First-principles data

When a neutral Si-site vacancy (V_{Si}) in CaSi2B2O8 (space group No. 62) (μ_Si at the Si-rich limit) is calculated with r2SCAN, the formation energy is 13.5 eV.
We ran r2SCAN on a neutral Nb-site vacancy (V_{Nb}) in monoclinic Nb6C5 (Nb-rich chemical potentials, position 8j, (x, y, z) = (0.24, 0.18, 0.25)) and found that its formation energy is 4.0 eV.
When a neutral Zr-site vacancy (V_{Zr}) in CuNiZr (space group No. 63) (μ_Zr at the Zr-rich limit) is calculated with r2SCAN, the formation energy is 3.7 eV.
When a neutral Fe-site vacancy (V_{Fe}) in Fe13Ge3 (space group No. 221) (Wyckoff position 8g (0.25, 0.25, 0.25), Fe-rich limit) is calculated with r2SCAN, the formation energy is 0.9 eV.
We ran r2SCAN on a neutral O vacancy in Sc3MgO (space group Pm-3m) (O-rich) and found that its formation energy is 7.1 eV.
When a neutral Ag-site vacancy (V_{Ag}) in AgSrTeF (space group No. 129) (μ_Ag at the Ag-rich limit) is calculated with r2SCAN, the formation energy is 0.6 eV.
When a neutral Sr-site vacancy (V_{Sr}) in Pd2SrP2 (space group No. 139) (μ_Sr at the Sr-rich limit) is calculated with r2SCAN, the formation energy is 3.6 eV.
We ran r2SCAN on a neutral O-site vacancy (V_{O}) in magnesium aluminum oxide spinel (space group No. 227) (μ_O at the O-rich limit) and found that its formation energy is 7.2 eV.
We ran r2SCAN on a neutral N vacancy in Si2ON2 (space group Cmc21) (N-rich) and found that its formation energy is 5.9 eV.
We ran r2SCAN on a neutral La-site vacancy (V_{La}) in Sn3RuLa (space group No. 223) (under La-rich growth conditions, 2a site at x = 0, y = 0, z = 0) and found that its formation energy is 1.6 eV.
We ran r2SCAN on a neutral P vacancy in BaCu2P4 (space group Fddd) (P-rich) and found that its formation energy is 1.4 eV.
We ran r2SCAN on a neutral S vacancy in Ag2MgSnS4 (space group P-42m) (S-rich) and found that its formation energy is 1.9 eV.
When a neutral O-site vacancy (V_{O}) in Ru3Ba4O10 (space group No. 64) (Wyckoff position 8f (0, 0.23, 0.35), in the O-rich limit) is calculated with r2SCAN, the formation energy is 3.6 eV.
When a neutral W vacancy in W2C (space group P-31m) (W-rich) is calculated with r2SCAN, the formation energy is 1.4 eV.
We ran r2SCAN on a neutral Co vacancy in CoPdP (space group P4/nmm) (Co-rich) and found that its formation energy is 1.1 eV.
We ran r²SCAN+rVV10 on a neutral Sn vacancy in ZnSnSb2 (space group I-42d) (Sn-rich) (remark: ends as Sb on Sn's site beside a vacancy of Sb) and found that its formation energy is 1.6 eV.